DFT results

Compound	Symmetry	System	Theory	Remark	Result
polar orthorhombic (Pca21) HfO2 with Ba on 3.12% of the cation sites and Nb on 6.25% of the cation sites	-	relaxed lattice parameters and positions (zero stress), one Hf29Nb2BaO64 SQS, no configurational averaging	r2SCAN+rVV10	-	mean static permittivity (at fixed strain) 23.2; static permittivity along the long axis a (at fixed strain) 20.7; static permittivity along b (at fixed strain) 25.6; static permittivity along the polar axis c (at fixed strain) 23.2
gas-phase dissociative ionization e⁻ + AlBr3(py) → AlBr3⁺ + pyridine + 2 e⁻	-	py: pyridine	r2SCAN-D4//ωB97X-D3(BJ)	not checked against measurements	thermochemical threshold energy at 0 K 11.95 eV
gaseous CdBr2⁻	-	doublet, anion of: cadmium dibromide	ωB97X-D3(BJ)	-	Cd-Br distance (center to ligand) 2.613 Å; Br-Cd-Br angle 119 degrees
rutile cell of 8 TiO2 formula units in which germanium replaces 1 of the titanium atoms	-	film orientation: (101), in-plane lattice: clamped to IrO2, space group: P-1, axes: ideal rutile cell	PBEsol	not checked against measurements	lattice constant a 4.627 Å; lattice constant b 4.472 Å; lattice constant c 2.944 Å; volume per formula unit 30.46 Å³; largest deviation of a cell angle from 90° 0.3 degrees
rutile TiO2 with 1 Er for Ti and 1 Ta for Ti in 8 formula units	-	lowest arrangement found, stress-free, space group Cm, the ideal rutile cell's axes a ≤ b	r2SCAN+rVV10	not checked against measurements	lattice constant a 4.678 Å; lattice constant b 4.678 Å; lattice constant c 3.030 Å; volume per formula unit 33.14 Å³; largest deviation of a cell angle from 90° 1.6 degrees
an S vacancy with added 2 F near the interface of amorphous SiO2 on monolayer MoS2	-	1.5 Å into the monolayer MoS2 from interface 1	HISS	one site in one model; not checked against measurements	binding energy (positive if bound) relative to 2 free F atoms (charge +1 before and after) 6.57 eV; binding energy (positive if bound) relative to 2 free F atoms (Fermi level at the VBM of monolayer MoS2) 6.83 eV
HfZrO4	Pc	Pt on Hf's site, net spin 1 μB at charge -5 and 0 μB at charge -6	HSE06	it has rearranged away from the named sites; one charge is never the lowest (negative U); an unsure charge correction; such energies were too low in their lab check	vertical emission energy if radiative (electron capture at charge -5) 0.37 eV; vertical photoionization energy (electron release from charge -6) 2.43 eV
Ti(C6H6)(NH3) adsorbed on N/Ti-terminated TiN(100)	-	-	rev-vdW-DF2	this method missed its lab check	formation energy (against Ti(s), CH4(g), NH3(g) and H2(g)) 5.18 eV
gas-phase dissociative electron attachment e⁻ + BMe2(NCO) → BMe2 + NCO⁻	-	-	ωB97M-V//ωB97X-D3(BJ)	not checked against measurements	thermochemical threshold energy at 0 K 2.41 eV
interstitial O in non-crystalline Ga-Zn oxide of metal ratio Ga:Zn = 1:5	-	at a site where it relaxes in charge state 0 to a peroxide ion, with O–Zn bonds of 2.01, 2.05 and 2.08 Å on one O and 2.00 and 2.14 Å on the other	HSE06 (relaxed in HSE06)	a learned potential made the glass; not checked against measurements, and a related check on crystals missed; one site in one model; a lower form of another sort isn't counted	transition level below conduction band (0/-1) 0.52 eV; transition level above valence band (0/-1) 2.07 eV
α-cristobalite SiO2(101) surface with 4.9 single silanols/nm²	-	etch step (*O)3Si(OCH3) + HF(g) → (*O)3SiF + CH3OH(g) (HF replacing OCH3), simulation box with 1.63 nm² in-plane area	HSE06-D3(BJ)//r2SCAN+rVV10	not checked against measurements	adsorption energy before reaction (negative if bound) -0.71 eV; reaction energy (from the separated reactants to the separated products) -0.25 eV; reaction energy (from the separated reactants to the adsorbed products, before desorption) -0.86 eV; desorption energy of the gaseous product 0.61 eV
In(NCO)(g) + e⁻ → In(g) + NCO⁻(g)	-	-	ωB97M-V//ωB97X-D3(BJ)	not checked against measurements	thermochemical threshold energy at 0 K 0.65 eV
bare Cu(111)	-	reaction [CH3O3S]* + HfCp(NMe2)3 → NMe2* + [CH3O3S]Hf(C5H5)(NMe2)2* (HfCp(NMe2)3 = (cyclopentadienyl)tris(dimethylamido)hafnium) at a full inhibitor layer of methanesulfonic acid (bound by MeSO3H → CH3SO3* + ½ H2; 5.4 per nm²), less one molecule per cell,, 1.48 nm² cell, gas at 10 Pa	transition-state theory on optB88-vdW//r2SCAN+rVV10	not checked against measurements; an unconfirmed saddle; the product can fall back, so it assumes a further step that takes 1 s; the reference layer relaxed to a lower form; with estimated vibrations	log10 of the net rate per site in s⁻¹, ignoring competing reactions (150 °C) -9.0; log10 of the net rate per site in s⁻¹, ignoring competing reactions (250 °C) -8.3; log10 of the net rate per site in s⁻¹, ignoring competing reactions (350 °C) -9.3
one nitrogen atom incorporated on the aluminum sublattice of RhAl at 4.3 Å below the Al/Rh-terminated (110) face	-	off-site relaxation of N	r2SCAN+rVV10 on rescaled rev-vdW-DF2 geometries	the same calculation in rev-vdW-DF2 missed its lab check on pure metals	substitution energy (N taken from gaseous NH3 minus 3/2 H2, Al returned to solid Al) 6.17 eV
porous carbon-doped oxide (SiCOH) with a methyl-to-silicon ratio of 2:3 (Si27C18O45H54 supercell)	-	reaction Si-CH3 + HCl → Si-Cl + CH4 of one molecule with one Si-CH3 bond, at one 1.84 Å bond picked for a low transition state, with the attacked Si bonded to O at 1.61, O at 1.63, O at 1.63 and C at 1.84 Å, and the leaving C to 3 H and 1 Si at angles of 111°, 111° and 112° to the bond	PBE0-D3(BJ) on r2SCAN+rVV10 geometries	the glass is a bond-switching model	calculated gap of the cell at Γ (before the molecule comes) 7.70 eV; calculated gap of the cell at Γ (with the molecule beside it, before it reacts) 7.69 eV; calculated gap of the cell at Γ (at the transition state) 6.42 eV; calculated gap of the cell at Γ (in the product) 7.73 eV
indium gallium zinc oxide	P2/m	(F_{i} + Mg_{Zn}) complex, Ga and Zn ordered in rows, charge 0, spin 1/2, about C1 symmetry, nucleus: Ga with 5 O at 1.88 to 2.12 Å, 3.55 Å from the atom with the most spin	DD-PBE0 on HSE06 geometries	a lower, rearranged state exists; the isotropic part lacks core polarization	isotropic ⁶⁹Ga hyperfine coupling a -34.8 MHz; axial ⁶⁹Ga hyperfine coupling b (A∥ = a + 2b) 2.76 MHz